Computed values

Within r2SCAN-D4//ωB97X-D3(BJ), the gas-phase dissociative ionization e⁻ + VMe4 → VMe3⁺ (rearranged) + CH3 + 2 e⁻ (remark: not checked against measurements) is found to have a thermochemical threshold Eth(0 K) of 9.07 eV.